First-principles data

PBEsol on HSE06 geometries predicts that the Pt_Ge defect in rutile germanium dioxide (charge +1, spin 1/2, about D2h symmetry, nucleus: Pt with 6 O at 1.91 to 1.95 Å, part of the defect and with the most spin) (remark: transition-metal guests' couplings missed their lab check; much of the isotropic part may be the PAW potential's error; the orbital term is left out, and may be large) has an A_iso(¹⁹⁵Pt) of -461 MHz. r2SCAN on HSE06 geometries predicts that the Pt_Hf defect in HZO (Pc) (polar orthorhombic phase, Hf and Zr in alternate (001) planes, charge +1, spin 1/2, about C1 symmetry, nucleus: Pt with 6 O at 1.92 to 2.06 Å, part of the defect, 1.92 Å from the atom with the most spin) (remark: transition-metal guests' couplings missed their lab check; much of the isotropic part may be the PAW potential's error; the orbital term is left out, and may be large; in a test radical the isotropic part was over 25% off the all-electron value) has an A_iso(¹⁹⁵Pt) of -408 MHz. DD-PBE0 on HSE06 geometries gives the Pt_Ge defect in germanium (at the measured lattice, charge +1, spin 1/2, about C3v symmetry, nucleus: Pt with 4 Ge at 2.41 Å, part of the defect and with the most spin) (remark: transition-metal guests' couplings missed their lab check; sensitive to the k-mesh; much of the isotropic part may be the PAW potential's error; rough, as it's sensitive to the k-mesh; the orbital term is left out, and may be large) an A_iso(¹⁹⁵Pt) of -149 MHz. DFT-HSE06 gives Pt on Si's site next to interstitial Na in diamond cubic Si (Fd-3m) (charge 0, spin 1/2, about C1 symmetry, nucleus: Pt with 4 Si at 2.32 to 2.38 Å and 1 Na at 2.67 Å, part of the defect and with the most spin) (remark: transition-metal guests' couplings missed their lab check; the ground state is unsure; much of the isotropic part may be the PAW potential's error; the orbital term is left out, and may be large) an A_iso(¹⁹⁵Pt) of -282 MHz.